Q: What does one-shot HSE06 on r2SCAN+rVV10 orbitals and geometries give for a free-standing (-111) film of 6 cation layers cut from monoclinic (P21/c) ZrO2 (bare, doped with 1 Ta for Zr and 1 N for O per 44 Å² cell, dopants in the outermost cation layer) (remark: the same calculation in r2SCAN+rVV10 missed its lab check)?
A: The segregation energy from the film's middle (negative if favorable) is -0.439 eV per Ta.